First-principles data

GdOsB₂ (Pnma) was studied in DFT (r2SCAN), where its nearest neighbours (B–B) equals 1.78 Å, its nearest neighbours (Os–B) equals 2.24 Å and its nearest neighbours (Gd–B) equals 2.64 Å.

URuH5 (Immm) was studied in DFT (r2SCAN), where its nearest neighbours (Ru–H) equals 1.69 Å and its nearest neighbours (U–H) equals 2.37 Å.

Within DFT (r2SCAN), ErPdCu4 (F-43m) is found to have a nearest neighbours (Cu–Cu) of 2.45 Å, a nearest neighbours (Er–Cu) of 2.89 Å and a nearest neighbours (Pd–Cu) of 2.89 Å.

Within r²SCAN+rVV10, Y₃BiAs (Pnma) is found to have a nearest neighbours (Y–As) of 2.75 Å and a nearest neighbours (Y–Bi) of 3.19 Å.

LiCr2P3O10 (P21/m) was studied in r²SCAN+U, where its nearest neighbours (P–O) equals 1.50 Å, its nearest neighbours (Li–O) equals 1.93 Å and its nearest neighbours (Cr–O) equals 2.01 Å.

Ti₃IrS₈ (R3̄m) was studied in r²SCAN+rVV10, where its nearest neighbours (Ir–S) equals 2.40 Å and its nearest neighbours (Ti–S) equals 2.41 Å.

Within DFT (r2SCAN), Ca₂Mn₁₂P₇ (P6̄) is found to have a nearest neighbours (Mn–P) of 2.33 Å and a nearest neighbours (Ca–P) of 2.94 Å.

MgTaRuRh (F-43m) was studied in DFT (r2SCAN), where its nearest neighbours (Mg–Rh) equals 2.69 Å and its nearest neighbours (Ta–Ru) equals 2.69 Å.

Within DFT (r2SCAN), YMn₁₀Fe₂ (C222₁) is found to have a nearest neighbours (Mn–Fe) of 2.43 Å, a nearest neighbours (Mn–Mn) of 2.53 Å and a nearest neighbours (Y–Mn) of 3.06 Å.

Within DFT (r2SCAN), BaMg₂Au₂Sn₂ (R3̄m) is found to have a nearest neighbours (Au–Sn) of 2.79 Å, a nearest neighbours (Mg–Au) of 2.83 Å and a nearest neighbours (Ba–Sn) of 3.56 Å.

Ag2NiVSe4 (P-42m) was studied in r²SCAN+rVV10, where its nearest neighbours (Ni–Se) equals 2.31 Å, its nearest neighbours (V–Se) equals 2.38 Å and its nearest neighbours (Ag–Se) equals 2.59 Å.

Within r²SCAN+rVV10, RbSrTaSe₄ (P2₁/m) is found to have a nearest neighbours (Ta–Se) of 2.38 Å, a nearest neighbours (Sr–Se) of 3.16 Å and a nearest neighbours (Rb–Se) of 3.43 Å.

Pd₆Cu₅Te (Immm) was studied in DFT (r2SCAN), where its nearest neighbours (Pd–Cu) equals 2.54 Å and its nearest neighbours (Pd–Te) equals 2.67 Å.

Within DFT (r2SCAN), Nb5Mo4Pd (P4/mmm) is found to have a nearest neighbours (Nb–Mo) of 2.73 Å and a nearest neighbours (Nb–Pd) of 2.83 Å.

CsScSnBr₆ (P312) was studied in r²SCAN+rVV10, where its nearest neighbours (Sc–Br) equals 2.66 Å, its nearest neighbours (Sn–Br) equals 2.95 Å and its nearest neighbours (Cs–Br) equals 3.56 Å.

K₂As₂Se₃S (P1) was studied in r²SCAN+rVV10, where its nearest neighbours (As–S) equals 2.18 Å, its nearest neighbours (As–Se) equals 2.37 Å and its nearest neighbours (K–S) equals 3.15 Å.